## SrCaCu (Pnma)
DFT-PBE results
cell volume per atom: 33.3 Å³ per atom

## SrBeO2 (Cmce)
DFT-r2SCAN results
cell volume per atom: 11.4 Å³ per atom